Calculations on BeCd₂Te₃ (space group Cc, No. 9) with r²SCAN+rVV10 yield a formation energy per atom of -0.48 eV/atom.
With r²SCAN+rVV10, we obtain for Ag₂HgS₂Se₂Si (space group C2, No. 5) a formation energy per atom of -0.35 eV/atom.